First-principles data

NbIO4F2 [P1] / HSE06+D3(BJ) (remark: doubtful: the cell and its end members may not have kept one structure) / energy of mixing from IO2F and NbO2F in the Cc structure -6.739 meV/atom
MgY2Cd [P4mm] / PET-OMat-S (machine-learned potential) / lowest optical phonon at the zone centre (negative if imaginary) 81.61 cm⁻¹